r2SCAN+U run on Fe7 O16 Si4 [P21/c] finished: cell volume per atom = 11.0 Å³ per atom